Computed values

| compound | space group | functional | result |
|---|---|---|---|
| Li3VO4·8H2O | P1, triclinic | r2SCAN+rVV10 | average Bader volume per Li atom 3.1 Å^3; average Bader volume per V atom 7.7 Å^3; average Bader volume per O atom 18.8 Å^3; average Bader volume per H atom 1.6 Å^3 |
| NbPtB | Cmcm, orthorhombic | r2SCAN meta-GGA | average Bader volume per Nb atom 11.7 Å^3; average Bader volume per Pt atom 17.7 Å^3; average Bader volume per B atom 8.6 Å^3 |
| CeAsS | Pnma, orthorhombic | r2SCAN meta-GGA | average Bader volume per Ce atom 19.5 Å^3; average Bader volume per As atom 23.9 Å^3; average Bader volume per S atom 25.7 Å^3 |
| ordered Mg0.25Hg0.75S | P-43m, cubic | r2SCAN+rVV10 | average Bader volume per Mg atom 6.4 Å^3; average Bader volume per Hg atom 24.9 Å^3; average Bader volume per S atom 29.2 Å^3 |